DFT results

r²SCAN run on W/InP (110) Schottky contact finished: interface energy E_int = 1.81 J/m^2
r2SCAN+rVV10 with HSE06 band edges run on Pm-3m SrTiO3(100) on Fm-3m MnSe(100) finished: barrier height for holes going from the film to the substrate = -2.92 eV, barrier height for electrons going from the substrate to the film = -1.78 eV
r²SCAN run on LaPt2Al5 in Immm finished: mean atomic volume = 18.7 Å³ per atom
r2SCAN+rVV10 with HSE06 band edges run on hexagonal MoTe2 (0001) on CdTe (110), coincidence cell 3 finished: barrier height for holes going from the film to the substrate = 0.322 eV, barrier height for electrons going from the substrate to the film = 0.239 eV [lab value: the interface of MoTe2 with CdTe (zincblende): valence band offset 0.03 eV (MoTe2's edge is the higher, textured CdTe(111) film on MoTe2(0001), photoemission)]